Simulation summary

Task: estimate the r²SCAN result for PdPb2 (I4/mcm).
Answer: ρλ along the worst axis 14.0 ×10⁻¹⁶ Ω m²

Task: estimate the r²SCAN result for HfTa2Sb (Cmcm).
Answer: ρλ along the worst axis 75.5 ×10⁻¹⁶ Ω m²

Task: estimate the r2SCAN+U result for TlNiRu2O8 (C2/m).
Answer: ρλ along the worst axis 187 ×10⁻¹⁶ Ω m² and degree of transport spin polarisation 100 %

Task: estimate the r²SCAN result for ScCuGa2 (Pnma).
Answer: ρλ along the worst axis 36.7 ×10⁻¹⁶ Ω m²

Q: What does r2SCAN+rVV10 give for Sn7Te10 (R-3m)?
A: The ρλ along the worst axis is 44.8 ×10⁻¹⁶ Ω m².

Q: What does r²SCAN give for Sc2MgRh4In (P4/mmm)?
A: The ρλ along the worst axis is 16.8 ×10⁻¹⁶ Ω m².

Q: What does r2SCAN+rVV10 give for K2YUS4 (P2/m)?
A: The ρλ along the worst axis is 403 ×10⁻¹⁶ Ω m² and the degree of transport spin polarisation is 100 %.

Q: What does r²SCAN give for NiPt9Ga2 (P4/mmm)?
A: The ρλ along the worst axis is 17.4 ×10⁻¹⁶ Ω m².